Simulation summary

Q: What does LDA give for Ge2HfSiO8 in Pmmm?
A: The cell volume per atom is 9.7 Å³ per atom.

Q: What does PBEsol give for SrLa2Al2Ge4 in P-1 (C2/m ordered phase)?
A: The cell volume per atom is 23.1 Å³ per atom.

Q: What does PET-OMat-S (machine-learned potential) give for ordered InP0.4As0.6 in I-4m2 (under biaxial strain of -0.8% in the (110) plane)?
A: The cell volume per atom is 28.1 Å³ per atom.

Q: What does r2SCAN+D3(BJ) give for C2H10N2OSe3W in P21/c?
A: The cell volume per atom is 12.2 Å³ per atom.